diffusion of the interstitial N along the coincidence interface of Al3Sc(111) with Ru(0001), 3:13 surface cells in registry, relative rotation 16.1°, ruthenium strained by 2.7% and 2.7% by DFT-r2SCAN (remark: this method missed its lab check; an idealized interface) → ΔE_seg (reference: same defect in bulk Al3Sc, negative = segregation favored) -0.69 eV
diffusion of the pair of substitutional Mg and a vacancy on Al sites along the Σ3 (112)[1-10] symmetric tilt grain boundary in L12 Al3Sc by DFT-PBEsol (remark: not checked against measurements) → ΔE_seg (reference: same defect in bulk Al3Sc, negative = segregation favored) -0.54 eV